With r2SCAN meta-GGA, we obtain for LaY₂Rh₃ (space group No. 164) a resistivity times mean free path along worst axis of 17.8 ×10⁻¹⁶ Ω m². With r2SCAN meta-GGA, we obtain for SrPd2Sn (space group R-3m) a resistivity times mean free path along worst axis of 39.5 ×10⁻¹⁶ Ω m². Calculations on ScRuAl (space group Imma) with r2SCAN meta-GGA yield a resistivity times mean free path along worst axis of 25.0 ×10⁻¹⁶ Ω m². Calculations on Pt₂Bi₃Te (space group No. 4) with r²SCAN+rVV10 yield a resistivity times mean free path along worst axis of 26.1 ×10⁻¹⁶ Ω m². With r²SCAN+rVV10, we obtain for MgGaBi₂ (space group No. 123) a resistivity times mean free path along worst axis of 9.56 ×10⁻¹⁶ Ω m². Calculations on BiNiSe (space group P3m1) with r²SCAN+rVV10 yield a resistivity times mean free path along worst axis of 25.2 ×10⁻¹⁶ Ω m². With r²SCAN+rVV10, we obtain for La₅In₂Bi₂ (space group No. 64) a resistivity times mean free path along worst axis of 78.0 ×10⁻¹⁶ Ω m² and a spin polarisation of current of 84 %. With r2SCAN meta-GGA, we obtain for Li₄CdAl₃ (space group No. 115) a resistivity times mean free path along worst axis of 20.1 ×10⁻¹⁶ Ω m². With r2SCAN meta-GGA, we obtain for Sc4Sb2AsSe (space group P2/m) a resistivity times mean free path along worst axis of 25.9 ×10⁻¹⁶ Ω m². Calculations on Ca₂PtSn₂ (space group No. 12) with r2SCAN meta-GGA yield a resistivity times mean free path along worst axis of 62.6 ×10⁻¹⁶ Ω m². Calculations on Sc₄Ni₂GaGe₄ (space group No. 12) with r2SCAN meta-GGA yield a resistivity times mean free path along worst axis of 58.3 ×10⁻¹⁶ Ω m². With r2SCAN meta-GGA, we obtain for Zr₂Ga (space group No. 140) a resistivity times mean free path along worst axis of 15.0 ×10⁻¹⁶ Ω m². With r2SCAN meta-GGA, we obtain for Ba₂Ag₃In₄Ga (space group No. 115) a resistivity times mean free path along worst axis of 35.3 ×10⁻¹⁶ Ω m². Calculations on SrInGa₂ (space group No. 62) with r2SCAN meta-GGA yield a resistivity times mean free path along worst axis of 57.3 ×10⁻¹⁶ Ω m². Calculations on CaPt2Sn2 (space group P4/nmm) with r2SCAN meta-GGA yield a resistivity times mean free path along worst axis of 43.8 ×10⁻¹⁶ Ω m². Calculations on Zr3Mn6P5 (space group Pmmn) with r2SCAN meta-GGA yield a resistivity times mean free path along worst axis of 39.7 ×10⁻¹⁶ Ω m² and a spin polarisation of current of 13 %.